LDA predicts that NbTi2C2 (No. 166) has a computed band-gap energy of 0.00 eV.
PET-OMAD-S (machine-learned potential) gives Mg2TiGeSe6 (No. 146) an isotropic shear modulus μ (Hill approximation) of 21.13 GPa, a VRH Young's modulus of 56.83 GPa, an elastic stiffness coefficient c11 of 98.18 GPa, an elastic stiffness coefficient c12 of 53.89 GPa, an elastic stiffness coefficient c13 of 42.16 GPa and an elastic stiffness coefficient c33 of 81.81 GPa.